DFT results

Within RPBE//rev-vdW-DF2, the reaction 3 Mo(CO)6(g) + SiCl4(g) + 2 H2(g) → Mo3Si(s) + 18 CO(g) + 4 HCl(g) (remark: this method missed its lab check, putting depositions too far uphill) is found to have an electronic reaction energy of 15.15 eV, a reaction free energy with each gas at 1 bar (200 °C) of 3.10 eV, a reaction free energy with each gas at 1 bar (300 °C) of 0.80 eV and a reaction free energy with each gas at 1 bar (400 °C) of -1.47 eV.

Within optB88-vdW//rev-vdW-DF2, the reaction MoHCp(CO)3(g) + 1/2 (CH3)2NNH2(g) → Mo(s) + CpH(g) + 1/4 CH2CHCCH(g) + 1/2 CH3NCH2(g) + 3/2 CO2(g) + 1/2 HCN(g) (remark: this method missed its lab check, putting depositions too far uphill) is found to have an electronic reaction energy of 0.81 eV, a reaction free energy with each gas at 1 bar (200 °C) of -0.75 eV, a reaction free energy with each gas at 1 bar (300 °C) of -1.07 eV and a reaction free energy with each gas at 1 bar (400 °C) of -1.37 eV.

Within RPBE//rev-vdW-DF2, the overall reaction TiBr4(g) + 4 SiH2Cl2(g) = TiSi2(s) + 2 SiBr2(g) + 8 HCl(g) (remark: this method missed its lab check, putting depositions too far uphill) is found to have an electronic reaction energy of 8.62 eV, a reaction free energy with each gas at 1 bar (200 °C) of 5.29 eV, a reaction free energy with each gas at 1 bar (300 °C) of 4.64 eV and a reaction free energy with each gas at 1 bar (400 °C) of 3.99 eV.

Within optB88-vdW//rev-vdW-DF2, the reaction 3 Ir(acac)3(g) + 5 SiH3CH3(g) → Ir3Si5(s) + 9 CH3CHCH2(g) + 9 CH2CO(g) + 1/4 C2H4(g) + 9/2 CO2(g) + 10 H2(g) (acac: acetylacetonate) (remark: this method missed its lab check, putting depositions too far uphill) is found to have an electronic reaction energy of 11.81 eV, a reaction free energy with each gas at 1 bar (200 °C) of -8.60 eV, a reaction free energy with each gas at 1 bar (300 °C) of -12.35 eV and a reaction free energy with each gas at 1 bar (400 °C) of -16.09 eV.

Within optB88-vdW//rev-vdW-DF2, the reaction Rh(C2H4)2Cp(g) + 5 (CH3)2NNH2(g) → Rh(s) + 5 CH3NCH2(g) + 2 C2H4(g) + 5 HCN(g) + 15/2 H2(g) (remark: this method missed its lab check, putting depositions too far uphill) is found to have an electronic reaction energy of 8.11 eV, a reaction free energy with each gas at 1 bar (200 °C) of -3.75 eV, a reaction free energy with each gas at 1 bar (300 °C) of -5.73 eV and a reaction free energy with each gas at 1 bar (400 °C) of -7.73 eV.

Within optB88-vdW//rev-vdW-DF2, the reaction Pt(CH3)2(cod)(g) + SiH3N(CH3)2(g) → PtSi(s) + CH3NCH2(g) + 5 C2H2(g) + 6 H2(g) (cod: 1,5-cyclooctadiene) (remark: this method missed its lab check, putting depositions too far uphill) is found to have an electronic reaction energy of 12.40 eV, a reaction free energy with each gas at 1 bar (200 °C) of 4.00 eV, a reaction free energy with each gas at 1 bar (300 °C) of 2.56 eV and a reaction free energy with each gas at 1 bar (400 °C) of 1.10 eV.

Within optB88-vdW//rev-vdW-DF2, the reaction RuOF4(g) + 2 NH3(g) → Ru(s) + N2(g) + H2O(g) + 4 HF(g) (remark: this method missed its lab check, putting depositions too far uphill) is found to have an electronic reaction energy of -2.82 eV, a reaction free energy with each gas at 1 bar (200 °C) of -4.94 eV, a reaction free energy with each gas at 1 bar (300 °C) of -5.34 eV and a reaction free energy with each gas at 1 bar (400 °C) of -5.75 eV.

Within RPBE//rev-vdW-DF2, the reaction 9/4 MoSi2(s) + Mo(PF3)6(g) → 11/4 MoP2(s) + 1/2 MoP(s) + 9/2 SiF4(g) (remark: this method missed its lab check, putting depositions too far uphill) is found to have an electronic reaction energy of -13.53 eV, a reaction free energy with each gas at 1 bar (200 °C) of -15.99 eV, a reaction free energy with each gas at 1 bar (300 °C) of -16.45 eV and a reaction free energy with each gas at 1 bar (400 °C) of -16.91 eV.

the reaction 3 Rh(Me-amd)(CO)2(g) + 4 SiH4(g) → Rh3Si4(s) + 9/4 HMe-amd(g) + 3/4 CH3NCCH2(g) + 3/4 HCN(g) + 6 CO(g) + 8 H2(g) (HMe-amd: N,N'-dimethylacetamidine, Me-amd: N,N'-dimethylacetamidinate) was studied in optB88-vdW//rev-vdW-DF2 (remark: this method missed its lab check, putting depositions too far uphill), where its electronic reaction energy equals 0.41 eV, its reaction free energy with each gas at 1 bar (200 °C) equals -6.65 eV, its reaction free energy with each gas at 1 bar (300 °C) equals -7.98 eV and its reaction free energy with each gas at 1 bar (400 °C) equals -9.32 eV.

the reaction Ru(acac)2(CO)2(g) + Al(CH3)3(g) → RuAl(s) + 1/2 CH3CHCHC(CH3)O(g) + 3 CH3CCH(g) + 3/2 HCHO(g) + 2 CO(g) + 2 H2O(g) (acac: acetylacetonate) was studied in optB88-vdW//rev-vdW-DF2 (remark: this method missed its lab check, putting depositions too far uphill), where its electronic reaction energy equals 8.72 eV, its reaction free energy with each gas at 1 bar (200 °C) equals 3.10 eV, its reaction free energy with each gas at 1 bar (300 °C) equals 2.04 eV and its reaction free energy with each gas at 1 bar (400 °C) equals 0.99 eV.

the reaction Ni(tmeda)Cl2(g) + 4 SiH3Cl(g) → NiSi(s) + tmeda(g) + 3 SiCl2(g) + 6 H2(g) (tmeda: tetramethylethylenediamine) was studied in rev-vdW-DF2 (remark: this method missed its lab check, putting depositions too far uphill), where its electronic reaction energy equals 1.86 eV, its reaction free energy with each gas at 1 bar (200 °C) equals -1.73 eV, its reaction free energy with each gas at 1 bar (300 °C) equals -2.38 eV and its reaction free energy with each gas at 1 bar (400 °C) equals -3.04 eV.

Within optB88-vdW//rev-vdW-DF2, the reaction Ni(iPr-dad)2(g) + 4 SiH3Cl(g) → NiSi2(s) + 4 CH3C(CH2)NH2(g) + 2 SiCl2(g) + 2 C2H4(g) + 4 H2(g) (iPr-dad: 1,4-diisopropyl-1,4-diazabutadiene) (remark: this method missed its lab check, putting depositions too far uphill) is found to have an electronic reaction energy of 3.62 eV, a reaction free energy with each gas at 1 bar (200 °C) of -1.89 eV, a reaction free energy with each gas at 1 bar (300 °C) of -3.00 eV and a reaction free energy with each gas at 1 bar (400 °C) of -4.10 eV.

the reaction TiCpCl3(g) + 3 Al(CH3)3(g) + 9/2 H2(g) → TiAl(s) + AlCp(g) + AlCl3(g) + 9 CH4(g) was studied in optB88-vdW//rev-vdW-DF2 (remark: this method missed its lab check, putting depositions too far uphill), where its electronic reaction energy equals -3.90 eV, its reaction free energy with each gas at 1 bar (200 °C) equals -3.96 eV, its reaction free energy with each gas at 1 bar (300 °C) equals -4.11 eV and its reaction free energy with each gas at 1 bar (400 °C) equals -4.23 eV.

Within r2SCAN+rVV10//rev-vdW-DF2, the reaction CoCp2(g) + 5 H2(g) → Co(s) + 2 CH3CHCH2(g) + 2 C2H4(g) (remark: this method missed its lab check, putting depositions too far uphill) is found to have an electronic reaction energy of -2.25 eV, a reaction free energy with each gas at 1 bar (200 °C) of -0.91 eV, a reaction free energy with each gas at 1 bar (300 °C) of -0.80 eV and a reaction free energy with each gas at 1 bar (400 °C) of -0.67 eV.

the reaction WCl6(g) + 2 SiCl4(g) + 7 H2(g) → WSi2(s) + 14 HCl(g) was studied in r2SCAN+rVV10//rev-vdW-DF2 (remark: this method missed its lab check, putting depositions too far uphill), where its electronic reaction energy equals 6.44 eV, its reaction free energy with each gas at 1 bar (200 °C) equals 3.33 eV, its reaction free energy with each gas at 1 bar (300 °C) equals 2.67 eV and its reaction free energy with each gas at 1 bar (400 °C) equals 2.03 eV.

the reaction Ir(acac)(CO)2(g) + N2H4(g) → Ir(s) + 1/2 C2H4(g) + 2 HCN(g) + 4 CO(g) + 7/2 H2(g) (acac: acetylacetonate) was studied in r2SCAN+rVV10//rev-vdW-DF2 (remark: this method missed its lab check, putting depositions too far uphill), where its electronic reaction energy equals 7.71 eV, its reaction free energy with each gas at 1 bar (200 °C) equals 1.07 eV, its reaction free energy with each gas at 1 bar (300 °C) equals -0.07 eV and its reaction free energy with each gas at 1 bar (400 °C) equals -1.21 eV.

the reaction 9 AlH3(N(CH3)3)(g) + 2 Co(CO)3(NO)(g) → Co2Al9(s) + 9 N(CH3)3(g) + 6 CO(g) + 23/2 H2(g) + N2(g) + 2 H2O(g) was studied in r2SCAN+rVV10//rev-vdW-DF2 (remark: this method missed its lab check, putting depositions too far uphill), where its electronic reaction energy equals -2.52 eV, its reaction free energy with each gas at 1 bar (200 °C) equals -13.96 eV, its reaction free energy with each gas at 1 bar (300 °C) equals -16.21 eV and its reaction free energy with each gas at 1 bar (400 °C) equals -18.48 eV.

the reaction NbF5(g) + 13/2 Si2H6(g) → NbSi2(s) + 5/4 SiF4(g) + 39/4 SiH4(g) was studied in optB88-vdW//rev-vdW-DF2 (remark: this method missed its lab check, putting depositions too far uphill), where its electronic reaction energy equals -4.08 eV, its reaction free energy with each gas at 1 bar (200 °C) equals -5.45 eV, its reaction free energy with each gas at 1 bar (300 °C) equals -5.71 eV and its reaction free energy with each gas at 1 bar (400 °C) equals -5.94 eV.

the reaction Ir(acac)3(g) + Al(CH3)3(g) → IrAl(s) + 6 C2H4(g) + 6 CO(g) + 3 H2(g) (acac: acetylacetonate) was studied in optB88-vdW//rev-vdW-DF2 (remark: this method missed its lab check, putting depositions too far uphill), where its electronic reaction energy equals 9.28 eV, its reaction free energy with each gas at 1 bar (200 °C) equals -1.24 eV, its reaction free energy with each gas at 1 bar (300 °C) equals -3.15 eV and its reaction free energy with each gas at 1 bar (400 °C) equals -5.04 eV.

the reaction 5 Mo((CH3)3CN)2(N(CH3)2)2(g) + 3 SiCl4(g) → Mo5Si3(s) + 10 CH3C(CH2)CH3(g) + 10 CH3NCH2(g) + 4 H2(g) + 5 N2(g) + 12 HCl(g) was studied in RPBE//rev-vdW-DF2 (remark: this method missed its lab check, putting depositions too far uphill), where its electronic reaction energy equals 18.23 eV, its reaction free energy with each gas at 1 bar (200 °C) equals -9.12 eV, its reaction free energy with each gas at 1 bar (300 °C) equals -14.03 eV and its reaction free energy with each gas at 1 bar (400 °C) equals -18.96 eV.

Within RPBE//rev-vdW-DF2, the reaction 2 WOF4(g) + 3 SiHCl3(g) + 3 H2(g) → W(s) + WO2F2(g) + 3 SiF2(g) + 9 HCl(g) (remark: this method missed its lab check, putting depositions too far uphill) is found to have an electronic reaction energy of 6.90 eV, a reaction free energy with each gas at 1 bar (200 °C) of 2.94 eV, a reaction free energy with each gas at 1 bar (300 °C) of 2.16 eV and a reaction free energy with each gas at 1 bar (400 °C) of 1.38 eV.

Within optB88-vdW//rev-vdW-DF2, the reaction Co(iPr-amd)2(g) + 2 SiH3CH3(g) → CoSi2(s) + 2 CH3CCH(g) + 4 CH3CN(g) + 2 C2H4(g) + 9 H2(g) (iPr-amd: N,N'-diisopropylacetamidinate) (remark: this method missed its lab check, putting depositions too far uphill) is found to have an electronic reaction energy of 10.53 eV, a reaction free energy with each gas at 1 bar (200 °C) of -1.00 eV, a reaction free energy with each gas at 1 bar (300 °C) of -2.99 eV and a reaction free energy with each gas at 1 bar (400 °C) of -4.98 eV.

Within optB88-vdW//rev-vdW-DF2, the reaction Cu(P(CH3)3)(acac)(g) + 3/2 [AlCl3]2(g) + 7/2 H2(g) → CuAl2(s) + Al(acac)Cl2(g) + P(CH3)3(g) + 7 HCl(g) (acac: acetylacetonate) (remark: this method missed its lab check, putting depositions too far uphill) is found to have an electronic reaction energy of 6.48 eV, a reaction free energy with each gas at 1 bar (200 °C) of 4.37 eV, a reaction free energy with each gas at 1 bar (300 °C) of 3.94 eV and a reaction free energy with each gas at 1 bar (400 °C) of 3.52 eV.

Within rev-vdW-DF2, the overall reaction MoI4 (g) + 9SiH2Cl2 (g) → MoSi2 (s) + SiI4 (g) + 6SiHCl3 (g) + 6H2 (g) (remark: this method missed its lab check, putting depositions too far uphill) is found to have an electronic reaction energy of -3.73 eV, a reaction free energy with each gas at 1 bar (200 °C) of -4.78 eV, a reaction free energy with each gas at 1 bar (300 °C) of -4.96 eV and a reaction free energy with each gas at 1 bar (400 °C) of -5.14 eV.

Within RPBE//rev-vdW-DF2, the reaction ScCp2Cl(g) + 4 Al(CH3)3(g) → Al3Sc(s) + AlCl(g) + 22/5 CpH(g) + 49/5 H2(g) (remark: this method missed its lab check, putting depositions too far uphill) is found to have an electronic reaction energy of 9.61 eV, a reaction free energy with each gas at 1 bar (200 °C) of 3.44 eV, a reaction free energy with each gas at 1 bar (300 °C) of 2.49 eV and a reaction free energy with each gas at 1 bar (400 °C) of 1.53 eV.

Within RPBE//rev-vdW-DF2, the reaction RuH2(PF3)4(g) + 18 AlH3(N(CH3)3)(g) → RuAl6(s) + 12 AlH2F(g) + 18 N(CH3)3(g) + 10 H2(g) + 4 PH3(g) (remark: this method missed its lab check, putting depositions too far uphill) is found to have an electronic reaction energy of -5.21 eV, a reaction free energy with each gas at 1 bar (200 °C) of -24.00 eV, a reaction free energy with each gas at 1 bar (300 °C) of -27.56 eV and a reaction free energy with each gas at 1 bar (400 °C) of -31.12 eV.

the reaction Ru(Me-amd)2(CO)2(g) + SiH4(g) → RuSi(s) + 2 CH3NCCH2(g) + 2 HCN(g) + 2 CO(g) + 5 H2(g) (Me-amd: N,N'-dimethylacetamidinate) was studied in rev-vdW-DF2 (remark: this method missed its lab check, putting depositions too far uphill), where its electronic reaction energy equals 7.60 eV, its reaction free energy with each gas at 1 bar (200 °C) equals 0.44 eV, its reaction free energy with each gas at 1 bar (300 °C) equals -0.81 eV and its reaction free energy with each gas at 1 bar (400 °C) equals -2.07 eV.

the reaction 2 Ni(EtCp)2(g) + 1/2 Si2Cl6(g) + 7/2 H2(g) → Ni2Si(s) + 4 EtCpH(g) + 3 HCl(g) (EtCpH: 1-ethylcyclopentadiene) was studied in optB88-vdW//rev-vdW-DF2 (remark: this method missed its lab check, putting depositions too far uphill), where its electronic reaction energy equals -0.91 eV, its reaction free energy with each gas at 1 bar (200 °C) equals -1.63 eV, its reaction free energy with each gas at 1 bar (300 °C) equals -1.83 eV and its reaction free energy with each gas at 1 bar (400 °C) equals -2.02 eV.

Within RPBE//rev-vdW-DF2, the reaction 2 Rh(acac)(CO)2(g) + 9 AlH(CH3)2(g) → Rh2Al9(s) + 2 CH3CCC(CH3)O(g) + 8 C2H2(g) + 6 CO(g) + 49/2 H2(g) (acac: acetylacetonate) (remark: this method missed its lab check, putting depositions too far uphill) is found to have an electronic reaction energy of 25.82 eV, a reaction free energy with each gas at 1 bar (200 °C) of 5.54 eV, a reaction free energy with each gas at 1 bar (300 °C) of 2.14 eV and a reaction free energy with each gas at 1 bar (400 °C) of -1.28 eV.

the reaction 2 Al(CH3CH(CH2)CH3)3(g) + 1/2 [RhCl(PF3)2]2(g) → RhAl(s) + Al(CH3CH(CH2)CH3)2Cl(g) + 4 CH3C(CH2)CH3(g) + 2 PF3(g) + 2 H2(g) was studied in optB88-vdW//rev-vdW-DF2 (remark: this method missed its lab check, putting depositions too far uphill), where its electronic reaction energy equals 0.67 eV, its reaction free energy with each gas at 1 bar (200 °C) equals -4.76 eV, its reaction free energy with each gas at 1 bar (300 °C) equals -5.74 eV and its reaction free energy with each gas at 1 bar (400 °C) equals -6.72 eV.

Within rev-vdW-DF2, the reaction Ti(CH3)Cl3(g) + 3 Al(CH3)3(g) → Al3Ti(s) + 7/2 C2H6(g) + 3 CH3Cl(g) (remark: this method missed its lab check, putting depositions too far uphill) is found to have an electronic reaction energy of 0.33 eV, a reaction free energy with each gas at 1 bar (200 °C) of 0.33 eV, a reaction free energy with each gas at 1 bar (300 °C) of 0.26 eV and a reaction free energy with each gas at 1 bar (400 °C) of 0.21 eV.

Within rev-vdW-DF2, the reaction 2 Ru(chd)(CO)3(g) + 9 SiH2Cl2(g) → Ru2Si3(s) + 2 C6H6(g) + 6 SiHCl3(g) + 6 CO(g) + 8 H2(g) (chd: 1,3-cyclohexadiene) (remark: this method missed its lab check, putting depositions too far uphill) is found to have an electronic reaction energy of 1.41 eV, a reaction free energy with each gas at 1 bar (200 °C) of -5.89 eV, a reaction free energy with each gas at 1 bar (300 °C) of -7.20 eV and a reaction free energy with each gas at 1 bar (400 °C) of -8.51 eV.